{"formula": "bare C54 TiSi2(001) surface", "case": "reaction Hf(NMe2)4 → Hf(NMe2)3* + NMe2* (Hf(NMe2)4 = tetrakis(dimethylamido)hafnium) at a full inhibitor layer of acetic acid (bound by AcOH → C2H3O2* + H*; 3.2 per nm²), less one molecule per cell,, supercell area of 1.57 nm²", "xc": "rev-vdW-DF2//r2SCAN+rVV10", "remark": "not checked against measurements; other bonds change too; the slab has a lower form", "reaction energy from the separated reactants to the adsorbed products [eV]": 0.30}
{"formula": "dried amorphous SiO2 with 1.4 × 10¹⁴ free OH/cm² and strained, exposed surface Si", "case": "reaction Ru(tmm)(CO)3 → Ru(tmm)(CO)2* + CO (Ru(tmm)(CO)3 = tricarbonyl(trimethylenemethane)ruthenium), supercell area of 1.45 nm²", "xc": "optB88-vdW//r2SCAN+rVV10", "remark": "not checked against measurements; one patch of a glass that a learned potential made; the slab has a lower form", "reaction energy from the separated reactants to the adsorbed products [eV]": 0.57, "E(separated products) − E(separated reactants) [eV]": 0.78, "product desorption energy [eV]": 0.21}
{"formula": "reaction Rh(Me-amd)* + O* → Rh(CH3NC(CH3)NCH2)* + OH* on Rh(111)", "case": "Me-amd: N,N'-dimethylacetamidinate", "xc": "RPBE//rev-vdW-DF2", "remark": "this method puts whole depositions too far uphill", "ΔE_r (each adsorbed species calculated separately) [eV]": 0.25}
{"formula": "bare W(110) surface", "case": "reaction [C2H5O]* + Hf(MeCp)2Me(OMe) → Me* + [C2H5O]Hf(MeCp)2(OMe) (Hf(MeCp)2Me(OMe) = methoxo(methyl)bis(methylcyclopentadienyl)hafnium) at a full inhibitor layer of ethanol (bound by EtOH → C2H5O* + ½ H2; 6.7 per nm²), supercell area of 1.48 nm²", "xc": "rev-vdW-DF2//r2SCAN+rVV10", "remark": "not checked against measurements", "reaction energy from the separated reactants to the adsorbed products [eV]": -0.26}
{"formula": "dissociation step *SiH2N(CH3)2 → *N(CH3)2 + *SiH2 on the (111) facet of Mo", "xc": "RPBE//rev-vdW-DF2", "remark": "not checked against measurements", "ΔE_r (each adsorbed species calculated separately) [eV]": 0.06}
{"formula": "decomposition step of surface-bound cyclic CCH2CH2CH(O)CHCH2CH2CH to cyclic CCH(O)CH2CH2CCHCH2CH2 plus adsorbed H on Ru(0001)", "xc": "RPBE//rev-vdW-DF2", "remark": "not checked against measurements", "ΔE_r (each adsorbed species calculated separately) [eV]": -0.10}
{"formula": "otherwise clean Si(001)-2×1 with its in-plane lattice constant strained by +1.5%", "case": "reaction BH2* → BH* + H* (decomposition of an adsorbed fragment; the group's H moves to a surface Si atom that is three or more bonds from its site, and its B atom bonds to a surface Si atom that is two bonds from its site) at the two atoms of one dimer (Si-BH2 and Si-H), surface supercell of 2.44 nm²", "xc": "RPBE//r2SCAN+rVV10", "remark": "not checked against measurements; a bare dimer is flat rather than buckled in some state; on this stretched face a flat dimer may be lower; the surface rearranged as it relaxed", "reaction energy for forming the product at the most favorable site found [eV]": -0.74}
{"formula": "dissociation of adsorbed CCCHCHO into adsorbed CHCHCC and O on Cu(111)", "xc": "r2SCAN+rVV10//rev-vdW-DF2", "remark": "not checked against measurements", "ΔE_r (each adsorbed species calculated separately) [eV]": 0.67}
{"formula": "hydrogenated amorphous SiC with 42 atomic percent hydrogen (simulated as Si40C44H60)", "case": "reaction Si-C + HF → Si-F + H-C of one molecule with one Si-C bond, at one typical 1.89 Å bond of the attacked SiC4 unit, leaving-group C attached to 2 H and 2 Si, its other bonds at 105°, 107° and 115° to this one", "xc": "rev-vdW-DF2 on r2SCAN+rVV10 geometries", "remark": "the same calculation in r2SCAN+rVV10 missed its lab check on reaction energies; the glass is a bond-switching model", "overall reaction energy from the free gas molecule and guest-free glass to the product (negative if downhill) [eV]": 0.18}
{"formula": "the reaction NH3* → NH2* + H* on Si-terminated tetragonal MoSi2(112)", "xc": "rev-vdW-DF2", "remark": "not checked against measurements", "ΔE_r (each adsorbed species calculated separately) [eV]": -0.58}
{"formula": "reaction Ti(N(CH3)2)2NCl* → Ti(N(CH3)2)2Cl* + N* on N/Ti-terminated TiN(100)", "xc": "r2SCAN+rVV10//rev-vdW-DF2", "remark": "this method puts whole depositions too far uphill", "ΔE_r (each adsorbed species calculated separately) [eV]": 3.07}
{"formula": "the reaction BH2OC(CH3)(CHC(CH3)(O))* → acac* + BH2* on Ir(111)", "case": "acac: acetylacetonate", "xc": "optB88-vdW//rev-vdW-DF2", "remark": "not checked against measurements", "ΔE_r (each adsorbed species calculated separately) [eV]": 0.49}
{"formula": "*AlI3 → *AlI2 + *I on Al3Ti(110) (Al-terminated)", "xc": "r2SCAN+rVV10//rev-vdW-DF2", "remark": "this method puts whole depositions too far uphill", "ΔE_r (each adsorbed species calculated separately) [eV]": -0.06}
{"formula": "amorphous Al2O3 surface with an OH density of 7.2 nm⁻²", "case": "reaction [C4H9O3P]H* + Ru(EtCp)2 → [C4H9O3P]Ru(EtCp)* + EtCpH (Ru(EtCp)2 = bis(ethylcyclopentadienyl)ruthenium) at a full inhibitor layer of butylphosphonic acid (bound by BuPO3H2 + OH* → PC4H10O3* + H2O; 5.4 per nm²), supercell area of 1.11 nm²", "xc": "ωB97M-V//r2SCAN+rVV10", "remark": "not checked against measurements; one patch of a glass that a learned potential made; the reference layer relaxed to a lower form; the slab has a lower form", "reaction energy from the separated reactants to the adsorbed products [eV]": 2.27}
{"formula": "the reaction CHNH2* → CHNH* + H* on Si-terminated TaSi2(10-12)", "xc": "rev-vdW-DF2", "remark": "not checked against measurements; the surface itself rearranges", "ΔE_r (each adsorbed species calculated separately) [eV]": -0.31}
{"formula": "elementary step Al(CH3)F* → AlF* + CH3* on IrAl(110) with mixed Al/Ir termination", "xc": "RPBE//rev-vdW-DF2", "remark": "this method puts whole depositions too far uphill", "ΔE_r (each adsorbed species calculated separately) [eV]": 0.09}
{"formula": "amorphous WO3 with 4.1 OH per nm² (a model of tungsten's native oxide)", "case": "reaction Ru(EtCp)2 → Ru(EtCp)* + EtCp* (Ru(EtCp)2 = bis(ethylcyclopentadienyl)ruthenium), 1.46 nm² cell", "xc": "r2SCAN+rVV10", "remark": "not checked against measurements; one patch of a glass that a learned potential made", "reaction energy from the separated reactants to the adsorbed products [eV]": 0.73}
{"formula": "H-precovered Si(001)-(2×1), reaction site excepted, with one Ge atom in the subsurface directly under the site", "case": "reaction Cl* + H* → HCl(g) (recombinative desorption) at neighbouring atoms of two dimers in one row (Si-Cl and Si-H), surface supercell of 2.36 nm²", "xc": "HSE06-D3(BJ)//r2SCAN+rVV10 with a ωB97M-V cluster correction", "remark": "not checked against measurements", "ΔE_rxn (adsorbed products, before desorption) [eV]": 3.20}
{"formula": "amorphous HfO2 surface with an OH density of 6.7 nm⁻²", "case": "reaction HexSH → C6H13S* + H* (by S-H scission; HexSH = hexanethiol), supercell area of 1.19 nm²", "xc": "optB88-vdW//r2SCAN+rVV10", "remark": "not checked against measurements; one patch of a glass that a learned potential made; other bonds change too", "reaction energy from the separated reactants to the adsorbed products [eV]": -0.96}
{"formula": "the reaction Al(N(CH3)2)2(Me-amd)* → Al(N(CH3)2)2* + Me-amd* on Al/Ni-terminated NiAl(110)", "case": "Me-amd: N,N'-dimethylacetamidinate", "xc": "rev-vdW-DF2", "remark": "this method puts whole depositions too far uphill", "ΔE_r (each adsorbed species calculated separately) [eV]": 0.08}